Relaxed structures from a DFT study of the reaction HCHO* → CH2* + O* on Ru(0001) precovered with 11.8 O per nm²

They can include metastable forms and reference structures, such as a clean host or a free molecule. Learned potentials proposed many of the starting structures, and made any amorphous part.

A slab (O12Ru64), relaxed in rev-vdW-DF2 with the first 32 atoms held:
76
Lattice="10.8425 0 0 -5.4212 9.3898 0 0 0 22.5" pbc="T T F"
Ru 0 1.565 6
Ru 2.711 1.565 6
Ru 5.421 1.565 6
Ru 8.132 1.565 6
Ru -1.355 3.912 6
Ru 1.355 3.912 6
Ru 4.066 3.912 6
Ru 6.777 3.912 6
Ru -2.711 6.26 6
Ru 0 6.26 6
Ru 2.711 6.26 6
Ru 5.421 6.26 6
Ru -4.066 8.607 6
Ru -1.355 8.607 6
Ru 1.355 8.607 6
Ru 4.066 8.607 6
Ru 1.355 0.783 8.138
Ru 4.066 0.783 8.138
Ru 6.777 0.783 8.138
Ru 9.487 0.783 8.138
Ru 0 3.13 8.138
Ru 2.711 3.13 8.138
Ru 5.421 3.13 8.138
Ru 8.132 3.13 8.138
Ru -1.355 5.477 8.138
Ru 1.355 5.477 8.138
Ru 4.066 5.477 8.138
Ru 6.777 5.477 8.138
Ru -2.711 7.825 8.138
Ru 0 7.825 8.138
Ru 2.711 7.825 8.138
Ru 5.421 7.825 8.138
Ru 5.404 6.257 10.239
Ru 0.003 1.575 10.259
Ru 2.689 1.581 10.266
Ru 5.427 1.57 10.276
Ru 8.108 1.569 10.251
Ru -1.349 3.922 10.265
Ru 1.353 3.91 10.284
Ru 4.053 3.92 10.27
Ru 6.768 3.912 10.27
Ru -2.7 6.265 10.266
Ru -0.005 6.265 10.289
Ru 2.711 6.257 10.268
Ru -4.057 8.613 10.268
Ru -1.354 8.598 10.263
Ru 1.354 8.609 10.252
Ru 4.053 8.596 10.279
Ru 9.465 0.765 12.324
Ru 4.082 0.793 12.406
Ru 6.805 0.888 12.379
Ru 5.511 3.075 12.385
Ru 8.039 3.084 12.374
Ru 6.779 5.462 12.403
Ru 5.391 7.831 12.409
Ru 2.758 7.872 12.415
Ru 1.324 0.772 12.478
Ru -0.023 3.112 12.492
Ru 2.719 3.118 12.482
Ru -1.377 5.471 12.481
Ru 1.356 5.476 12.502
Ru 4.082 5.5 12.463
Ru -2.697 7.826 12.502
Ru 0.01 7.858 12.485
O -1.51 3.823 13.64
O 4.216 3.846 13.626
O 1.452 8.783 13.633
O -0.149 1.485 13.67
O 2.762 1.554 13.671
O 1.36 3.9 13.715
O -2.75 6.199 13.686
O -0.001 6.272 13.696
O 2.743 6.335 13.681
O 5.443 6.261 13.651
O -4.136 8.596 13.665
O -1.306 8.688 13.698
